With DFT-r2SCAN, we obtain for HfSnW2O10 in Cm (remark: doubtful: it includes the strain energy of another functional's geometry) an energy of mixing from SnWO5 and HfWO5 in the Pm structure of -17.47 meV/atom.